DFT results

## otherwise hydrogen-covered silicon (001)-(2×1) surface, reaction Si2H6(g) → SiH3* + SiH3* (dissociative adsorption; SiH3 goes to the As atom and SiH3 to the Si atom) at the two atoms of one dimer (bare Si and bare As), surface supercell of 2.36 nm²
transition-state theory on r²SCAN+rVV10 results
remark: this method missed its lab check on barriers
log10 of the rate of crossing the barrier in s⁻¹ (from the gas at 1 Torr, per free site, 400 °C): 1.3
log10 of the rate of crossing the barrier in s⁻¹ (from the gas at 1 Torr, per free site, 600 °C): 1.6
log10 of the rate of crossing the barrier in s⁻¹ (from the gas at 1 Torr, per free site, 800 °C): 1.9
log10 of the rate of crossing the barrier in s⁻¹ (from the gas at 1 Torr, per free site, 1000 °C): 2.1
log10 of the rate constant of crossing the barrier in s⁻¹ (from the adsorbed state, 400 °C): 9.3
log10 of the rate constant of crossing the barrier in s⁻¹ (from the adsorbed state, 600 °C): 10.1

## polar o-phase (Pca21) Hf0.5Zr0.5O2 (001) film with 2 layers of metal ions and vacuum on both sides, polar axis [001], Hf planes alternating with Zr planes, adsorbed F⁻ (positive face) and F on O sites (negative face), each at a coverage of 1 per 26 Å²
r²SCAN+rVV10 results
remark: not checked against measurements; it may have no barrier to the lower form; only metastable; the k-mesh can miss a band edge
electron affinity (from the bulk band edge, polarization's positive face): 3.19 eV
electron affinity (from the bulk band edge, polarization's negative face): 3.16 eV

## non-crystalline InGaZnO4 formed by cooling at 3 kelvin per picosecond, O atom (bonded to 1 In and 3 Zn at 1.97 to 2.12 Å), non-defective cell, melt-quench realization 1
r2SCAN meta-GGA results
remark: such values missed their lab check; a learned potential made the glass
quadrupole coupling C_Q of ¹⁷O: 2.67 MHz
field-gradient asymmetry η: 0.76

## gas-phase reaction W(O)Me4 → W(O)Me3 + Me
PBE0-D3(BJ) results
bond dissociation enthalpy at 298 K: 183.6 kJ/mol
reaction entropy at 298 K and 1 bar: 184 J/(mol K)